Calculations on a (010)-oriented FeTeS surface [No. 14] (8.9 Å film) with BLYP (remark: doubtful) yield an electronic density of states near the Fermi level (within about 0.2 eV) of 0.647 states/eV per atom.
With DFT-PBEsol, we obtain for a (010)-oriented Fe5Ni surface [No. 65] (3.9 Å film) an electronic density of states near the Fermi level (within about 0.2 eV) of 1.167 states/eV per atom, a degree of spin polarisation around E_F of -55.55 % and a highest spin magnetic moment among all atomic sites of 2.701 μ_B.
With vdW-DF-C09, we obtain for a (001)-oriented B20 nickel monosilicide surface (4.5 Å film) an electronic density of states near the Fermi level (within about 0.2 eV) of 0.389 states/eV per atom.
Calculations on SrAg2As2 [No. 129] with DFT (LDA) yield an electronic density of states near the Fermi level (within about 0.2 eV) of 0.306 states/eV per atom.
Calculations on a (110)-oriented CsCl-type rhodium aluminide surface (8.5 Å film) with DFT-PBE yield an electronic density of states near the Fermi level (within about 0.2 eV) of 0.427 states/eV per atom.
Calculations on a (001)-oriented Li2AgSn2 surface [No. 141] (5.0 Å film) with DFT-PBEsol yield an electronic density of states near the Fermi level (within about 0.2 eV) of 0.643 states/eV per atom.
With DFT-r2SCAN, we obtain for a (101)-oriented CuAl2-type Ta2Ni surface [No. 140] (9.6 Å film) an electronic density of states near the Fermi level (within about 0.2 eV) of 1.016 states/eV per atom.
With r²SCAN+SOC, we obtain for the (010) surface of PtPdGeSi [Pmc21] (12.2 Å film) (remark: doubtful) an electronic density of states near the Fermi level (within about 0.2 eV) of 0.366 states/eV per atom.
Calculations on the (10-10) surface of PtCuSn2 [P-3m1] (3.5 Å film) with DFT (LDA) (remark: doubtful: the k-mesh, or the interpolation on it, may be too coarse) yield an electronic density of states near the Fermi level (within about 0.2 eV) of 0.421 states/eV per atom.
With PW91, we obtain for WSiC2 [No. 186] an electronic density of states near the Fermi level (within about 0.2 eV) of 0.458 states/eV per atom.
With DFT (LDA), we obtain for a slab cut parallel to the (110) plane of FeCo (about 8 Å thick, with Al for the outermost Co) an electronic density of states near the Fermi level (within about 0.2 eV) of 0.946 states/eV per atom, a degree of spin polarisation around E_F of -58.74 % and a highest spin magnetic moment among all atomic sites of 2.659 μ_B.
Calculations on a slab cut parallel to the (10-10) plane of tantalum nitride (about 8 Å thick) with WC yield an electronic density of states near the Fermi level (within about 0.2 eV) of 0.406 states/eV per atom.
Calculations on a (010)-oriented IrNiGe2 surface [No. 11] (5.4 Å film) with DFT-PBE yield an electronic density of states near the Fermi level (within about 0.2 eV) of 0.482 states/eV per atom.
With vdW-DF-cx, we obtain for Co3Cu2 [Immm] an electronic density of states near the Fermi level (within about 0.2 eV) of 1.063 states/eV per atom, a degree of spin polarisation around E_F of -68.87 % and a highest spin magnetic moment among all atomic sites of 1.593 μ_B.
With DFT-PBE, we obtain for a (110)-oriented CoCuAl surface [No. 216] (5.9 Å film) (remark: doubtful) an electronic density of states near the Fermi level (within about 0.2 eV) of 0.818 states/eV per atom, a degree of spin polarisation around E_F of -32.38 % and a highest spin magnetic moment among all atomic sites of 1.440 μ_B.
Calculations on a sheet of ZrSnS2Se2 [Cm] (2 layers) with PBE+D3(BJ) yield an electronic density of states near the Fermi level (within about 0.2 eV) of 0.154 states/eV per atom.